Computed values

Task: estimate the PBE0-D3(BJ)/SMD//B3LYP-D4 result for the reaction Si(OH)3-OHf(OH)3 + H3PO4 (aqueous Si–O cleavage, Hf silicate cluster model) (3 further explicit waters, etchant at 1 mol/L, associative path) (remark: this method missed its lab check; the change with temperature is unreliable; the metal has fewer neighbors than in many solids, so may react far more easily than its film; the metal may hold too few waters; forms with a further bridge, which can be much lower, were left out).
Answer: decadic logarithm of the Eyring–Polanyi rate per bond in s⁻¹ at 80 °C with etchant at 1 mol dm⁻³ 2.6 and decadic logarithm of the Eyring–Polanyi rate per bond in s⁻¹ at 160 °C with etchant at 1 mol dm⁻³ 4.7

Q: What does DLPNO-CCSD(T)/CBS//B3LYP-D4 plus ωB97M-V/SMD solvation give for the aqueous cleavage of the Si-Si bond of Si(OH)3-SiH2BH3⁻ (a cluster model of boron-doped silicon) by F⁻ (3 further explicit waters, etchant at 1 mol/L, associative path) (remark: this method missed its lab check; the change with temperature is unreliable; continuum solvation is poor at so high a charge)?
A: The decadic logarithm of the Eyring–Polanyi rate per bond in s⁻¹ at 80 °C with etchant at 1 mol dm⁻³ is -6.2.

Task: estimate the LC-ωPBE-D3(BJ)/SMD//B3LYP-D4 result for the acid hydrolysis reaction [B(OH)2F–F]⁻(aq) + H3O⁺(aq) (B–F cleavage) (3 further explicit waters, etchant at 1 mol/L, dissociative path) (remark: this method missed its lab check; the change with temperature is unreliable).
Answer: decadic logarithm of the Eyring–Polanyi rate per bond in s⁻¹ at 80 °C with etchant at 1 mol dm⁻³ 2.9 and decadic logarithm of the Eyring–Polanyi rate per bond in s⁻¹ at 160 °C with etchant at 1 mol dm⁻³ 3.0

Q: What does DLPNO-CCSD(T)/CBS//B3LYP-D4 plus ωB97M-V/SMD solvation give for the Si-H cleavage reaction between the F⁻ anion and silicon in aqueous media (cluster model: Si(SiH3)F2-H) (3 further explicit waters, etchant at 1 mol/L, associative path) (remark: this method missed its lab check; the change with temperature is unreliable)?
A: The decadic logarithm of the Eyring–Polanyi rate per bond in s⁻¹ at 80 °C with etchant at 1 mol dm⁻³ is -2.4.

Q: What does r2SCAN-D4/SMD//B3LYP-D4 give for H3O⁺-mediated Si–N bond hydrolysis in Si(OH)3–NHBH2 (SiBN cluster model) in aqueous solution (3 further explicit waters, etchant at 1 mol/L, associative path) (remark: this method missed its lab check; the change with temperature is unreliable; probably too high, as the hydronium must stay beside the bond; ωB97M-V's Si-N barriers are far below those from measured etch rates)?
A: The decadic logarithm of the Eyring–Polanyi rate per bond in s⁻¹ at 80 °C with etchant at 1 mol dm⁻³ is -2.2 and the decadic logarithm of the Eyring–Polanyi rate per bond in s⁻¹ at 160 °C with etchant at 1 mol dm⁻³ is -1.0.

Q: What does PBE0-D3(BJ)/SMD//B3LYP-D4 give for aqueous-phase scission of the tungsten–oxygen bond in WO2(OH)-OWO2OH (a molecular model for WO3) by HCl (3 further explicit waters, etchant at 1 mol/L, its parts already together, a path on which the metal first binds the new group) (remark: this method missed its lab check; the change with temperature is unreliable; rough, as its top isn't a saddle; the metal has fewer neighbors than in many solids, so may react far more easily than its film; the metal may hold too few waters; ωB97M-V's barriers on metals are below measured ones; forms with a further bridge, which can be much lower, were left out)?
A: The log10 of the Eyring rate constant per bond (s⁻¹) at 80 °C and 1 M preassociated etchant is 6.3.

Q: What does r2SCAN-D4/SMD//B3LYP-D4 give for the aqueous cleavage of the Si-H bond of Si(SiH3)(CH3)(OH)-H (a cluster model of silicon with carbon) by OH⁻ (3 further explicit waters, etchant at 1 mol/L, associative path) (remark: this method missed its lab check; the change with temperature is unreliable)?
A: The decadic logarithm of the Eyring–Polanyi rate per bond in s⁻¹ at 80 °C with etchant at 1 mol dm⁻³ is 4.6.

Q: What does ωB97M-V/C-PCM//B3LYP-D4 give for the aqueous cleavage of the Si-Si bond of SiH2(OH)-Si(SiH3)(GeH3)2 (a cluster model of SiGe) by HF2⁻ (3 further explicit waters, etchant at 1 mol/L, associative path) (remark: this method missed its lab check; the change with temperature is unreliable)?
A: The decadic logarithm of the Eyring–Polanyi rate per bond in s⁻¹ at 80 °C with etchant at 1 mol dm⁻³ is 3.0.

Q: What does LC-ωPBE-D3(BJ)/SMD//B3LYP-D4 give for the aqueous cleavage of the Si-N bond of Si(SiH3)(NH2)2-NHSiH3 (a cluster model of silicon-rich nitride) by F⁻ (3 further explicit waters, etchant at 1 mol/L, associative path) (remark: this method missed its lab check; the change with temperature is unreliable; the vibrations don't confirm a saddle; ωB97M-V's Si-N barriers are far below those from measured etch rates)?
A: The decadic logarithm of the Eyring–Polanyi rate per bond in s⁻¹ at 80 °C with etchant at 1 mol dm⁻³ is -1.5.

Q: What does LC-ωPBE-D3(BJ)/SMD//B3LYP-D4 give for the aqueous cleavage of the Si-N bond of Si(NH2)2F-N(SiH3)2 (a cluster model of silicon nitride) by water (helped by H3PO4) (3 further explicit waters, etchant at 1 mol/L, associative path) (remark: this method missed its lab check; the change with temperature is unreliable; ωB97M-V's Si-N barriers are far below those from measured etch rates)?
A: The decadic logarithm of the Eyring–Polanyi rate per bond in s⁻¹ at 80 °C with etchant at 1 mol dm⁻³ is 7.7 and the decadic logarithm of the Eyring–Polanyi rate per bond in s⁻¹ at 160 °C with etchant at 1 mol dm⁻³ is 6.8.

Task: estimate the ωB97M-V/C-PCM//B3LYP-D4 result for the reaction of the OH⁻ anion with Zr(OH)3–OZr(OH)3 (model compound for ZrO2) that cleaves the Zr–O linkage in water (3 further explicit waters, etchant at 1 mol/L, hydrolysis) (remark: this method missed its lab check; the change with temperature is unreliable; the metal has fewer neighbors than in many solids, so may react far more easily than its film; the metal may hold too few waters; ωB97M-V's barriers on metals are below measured ones; forms with a further bridge, which can be much lower, were left out).
Answer: decadic logarithm of the Eyring–Polanyi rate per bond in s⁻¹ at 80 °C with etchant at 1 mol dm⁻³ 4.1

Task: estimate the r2SCAN-D4/SMD//B3LYP-D4 result for the aqueous cleavage of the Si-C bond of SiF3-CH3 (a cluster model of a low-k organosilicate) by HF (4 further explicit waters, etchant at 1 mol/L, associative path) (remark: this method missed its lab check; the change with temperature is unreliable).
Answer: decadic logarithm of the Eyring–Polanyi rate per bond in s⁻¹ at 80 °C with etchant at 1 mol dm⁻³ -7.1

Task: estimate the ωB97M-V/C-PCM//B3LYP-D4 result for the aqueous oxidation of the Si-H bond of Si(OSiH3)3-H (a cluster model of silicon's native oxide) by H2O2 with HCl (3 further explicit waters, etchant at 1 mol/L, its parts already together, multistep oxidation) (remark: this method missed its lab check; the change with temperature is unreliable).
Answer: log10 of the Eyring rate constant per bond (s⁻¹) at 80 °C and 1 M preassociated etchant -7.9

Q: What does LC-ωPBE-D3(BJ)/SMD//B3LYP-D4 give for hydrolysis of the Si–Si bond in the SiGe cluster model SiH(GeH3)2-SiH3 in aqueous solution (3 further explicit waters, in pure water, direct path with no adduct) (remark: this method missed its lab check; the change with temperature is unreliable)?
A: The log10 of the reaction rate per bond in 1/s from the Eyring equation for pure water at 80 °C is -12.2 and the log10 of the reaction rate per bond in 1/s from the Eyring equation for pure water at 160 °C is -9.0.

Q: What does r2SCAN-D4/SMD//B3LYP-D4 give for the Si–N bond-breaking reaction between HCl and Si(OH)3-NH2 (silicon nitride in the cluster approximation) under aqueous conditions (3 further explicit waters, etchant at 1 mol/L, its parts already together, associative path) (remark: this method missed its lab check; the change with temperature is unreliable; ωB97M-V's Si-N barriers are far below those from measured etch rates)?
A: The log10 of the Eyring rate constant per bond (s⁻¹) at 80 °C and 1 M preassociated etchant is 5.3.

Task: estimate the ωB97M-V/C-PCM//B3LYP-D4 result for H2PO4⁻-promoted Si–O bond hydrolysis of the SiO2 cluster model Si(OSiH3)2(OH)-OSiH3 in water (3 further explicit waters, etchant at 1 mol/L, associative path) (remark: this method missed its lab check; the change with temperature is unreliable).
Answer: decadic logarithm of the Eyring–Polanyi rate per bond in s⁻¹ at 80 °C with etchant at 1 mol dm⁻³ 3.0 and decadic logarithm of the Eyring–Polanyi rate per bond in s⁻¹ at 160 °C with etchant at 1 mol dm⁻³ 2.8